DFT results

## Ge(110), with one H on each top Ge atom, etch step (*Ge)(*GeH)2GeH + HF(g) → (*GeH)2GeHF + *GeH (HF breaking the Ge-Ge back bond), 1.36 nm² cell
r2SCAN+rVV10 results
Ge-F distance at the transition state (a bond that the reaction forms): 2.17 Å
Ge-H distance at the transition state (a bond that the reaction forms): 2.02 Å
fluorine–hydrogen separation in the transition state for the bond that breaks: 1.01 angstrom
TS bond distance of the Ge–Ge bond cleaved in the reaction: 3.29 angstrom

## Si0.5Ge0.5(100)-(2×1), with one F on each dimer atom, etch step (*Si)2(*SiF)GeF + HF(g) → (*Si)(*SiF)GeF2 + *SiH (HF breaking the Ge-Si back bond), at a site where one Ge atom starts bonded to F at 1.74, Si at 2.40, Si at 2.41, Si at 2.46 Å, 1.22 nm² cell
r2SCAN+rVV10 results
remark: one random arrangement of the alloy
r(Ge-F) at the TS, bond formed: 1.98 angstrom
r(Si-H) at the TS, bond formed: 1.91 angstrom
interatomic F-H distance in the activated complex (bond cleaved by the reaction): 1.09 angstrom
interatomic Ge-Si distance in the activated complex (bond cleaved by the reaction): 3.01 angstrom
lower bound on the imaginary frequency of the first-order saddle point: 508 cm^-1